We ran DFT (r2SCAN) on OsReTa2 in Fm-3m, No. 225 and found that its ρ_calc is 19.12 g/cm3, its E_compound − E_competing phases is 28 meV per atom, its E_coh per atom is 8.32 eV/atom and its total density of states (TDOS) at E_F is 0.61 per eV per atom.